Computed values

- Ba<sub>3</sub>O<sub>6</sub>Ti<sub>2</sub> (space group I4/mmm, #139): HSEsol density of states within about 0.4 eV of the Fermi level 0.234 states/eV per atom
- Fe<sub>3</sub>Ni<sub>7</sub>Pt<sub>2</sub> (space group P4/mmm, #123), Co incorporated on the Ni sublattice (Co<sub>Ni</sub>) (next to 4 Fe and 8 Ni), 1 out of 28: DFT-PBEsol density of states within about 0.4 eV of the Fermi level 0.912 states/eV per atom, spin polarisation near the Fermi level -54.51 %, net spin moment of the cell 57.96 μB, largest spin moment on one atom 3.004 μB
- Ag<sub>4</sub>LaSn (space group F-43m, #216), Pb incorporated on the Sn sublattice (Pb<sub>Sn</sub>), doped with 25% lead: DFT-PBEsol density of states within about 0.4 eV of the Fermi level 0.467 states/eV per atom
- Ag<sub>2</sub>Cu<sub>2</sub>Pt<sub>3</sub> (space group C2/m, #12): DFT-HSE06 density of states within about 0.4 eV of the Fermi level 0.333 states/eV per atom
- Ca<sub>2</sub>Ir<sub>3</sub>V (space group P6<sub>3</sub>/mmc, #194), neutral vanadium vacancy (Vac<sub>V</sub>), 36-site supercell: DFT-r2SCAN density of states within about 0.4 eV of the Fermi level 0.678 states/eV per atom
- L12 Rh<sub>3</sub>V, In incorporated on the vanadium sublattice (In<sub>V</sub>), 1 out of 8: DFT-PBEsol density of states within about 0.4 eV of the Fermi level 0.763 states/eV per atom
- Hf3Ta2NbC6 (space group P3m1), Zr substituting for Hf (site 2 of 3), 1 in 9: DFT (LDA) density of states within about 0.4 eV of the Fermi level 0.261 states/eV per atom
- Mg3ZrIr4 (space group Im-3m), neutral Zr vacancy, 32-atom cell: DFT-HSE06 (remark: doubtful: the average over energy may be far from the value at the Fermi level itself, and can even change the other way) density of states within about 0.4 eV of the Fermi level 0.327 states/eV per atom
- h-Al<sub>2</sub>Ti, In incorporated on the Ti sublattice (In<sub>Ti</sub>), 1 out of 12: DFT-HSE06 density of states within about 0.4 eV of the Fermi level 0.363 states/eV per atom
- Ag<sub>5</sub>La<sub>3</sub>Zn<sub>6</sub> (space group C2/m, #12), neutral C in an interstitial position (C<sub>i</sub>), 28-site supercell: SG4 density of states within about 0.4 eV of the Fermi level 0.523 states/eV per atom
- Zr2Ti2Se5Te3 (space group P1): rVV10 density of states within about 0.4 eV of the Fermi level 0.409 states/eV per atom
- IrSiY<sub>2</sub> (space group C2, #5), Ag incorporated on the Ir sublattice (Ag<sub>Ir</sub>), 1 out of 7: DFT-r2SCAN density of states within about 0.4 eV of the Fermi level 0.702 states/eV per atom
- HfAg3 (space group P4/nmm), neutral H interstitial, 32-atom cell: DFT-PBEsol density of states within about 0.4 eV of the Fermi level 0.348 states/eV per atom
- Cu3AsSe4 (space group P-43m), P substituting for Se, 6.25% P: DFT-PBEsol density of states within about 0.4 eV of the Fermi level 0.474 states/eV per atom
- MoSiTi (space group Pnma, #62): r2SCAN+D3(BJ)-ATM+SOC density of states within about 0.4 eV of the Fermi level 0.472 states/eV per atom
- As<sub>2</sub>Ca<sub>6</sub>Ni (space group P-62m, #189), neutral Ni-on-As antisite defect (Ni<sub>As</sub>), 27-site supercell: DFT (LDA) density of states within about 0.4 eV of the Fermi level 0.550 states/eV per atom